Q: What does PET-OMat-S (machine-learned potential) give for the Mn-Cu-Zn compound MnCuZn₆ (space group P4/mmm) (ε_biax = +3% in the (001) plane)?
A: The energy relative to the unstrained cell is 5.667 meV/atom and the mean in-plane stress, positive in tension is 1.726 GPa.